Hf2SnSe4Te2 (space group P3m1) by DFT-r2SCAN => D(E) averaged from about 0.4 eV below to about 0.4 eV above EF 0.166 states/eV per atom
BaLa2Se3 (space group P-3m1), point defect S_{Se} (next to 3 Ba and 3 La), 1 in 12 by DFT-r2SCAN => ΔE_sub -0.2 eV